First-principles data

Compound & System & Functional & Remark & ¹¹⁵In quadrupole coupling C_Q (eQV_zz/h) [MHz] \\
\hline
a-InGaZnO$_{4}$ (low density, 5.53 g/cc) & In atom (bonded to 5 O; 3.98 Å from the defect) at an O vacancy (charge 0; the missing O was bonded to 1 In, 1 Ga and 1 Zn; nearest metals Zn at 1.4 Å, Ga at 1.7 Å, In at 1.9 Å, Zn at 2.8 Å and Zn at 3.4 Å) & HSE06 on r2SCAN geometries & such values missed their lab check, which had only other elements; a learned potential made the glass & -271 \\